{"compound": "Y7Ga2Te2", "space_group": "Imm2", "method": "r²SCAN+rVV10", "formation energy from the elements [eV per atom]": -0.91}
{"compound": "MnPtSb6", "space_group": "C2/m", "method": "r²SCAN", "formation energy from the elements [eV per atom]": -0.21}
{"compound": "Mg2CdTeS2", "space_group": "Cmc21", "method": "r²SCAN+rVV10", "formation energy from the elements [eV per atom]": -1.20}
{"compound": "La4GeAsTe2", "space_group": "R-3m", "method": "r²SCAN", "formation energy from the elements [eV per atom]": -1.71}
{"compound": "BaSrCe2O6", "space_group": "Pmc2_1", "method": "r²SCAN", "formation energy from the elements [eV per atom]": -3.42}
{"compound": "K2Hg3F8", "space_group": "C2/m", "method": "r²SCAN", "formation energy from the elements [eV per atom]": -2.01}
{"compound": "Ge(NH2)2F2", "space_group": "C2/m", "method": "r²SCAN+D4", "formation energy from the elements [eV per atom]": -1.10}
{"compound": "LiMn3O6", "space_group": "C2/m", "method": "r²SCAN", "formation energy from the elements [eV per atom]": -2.06}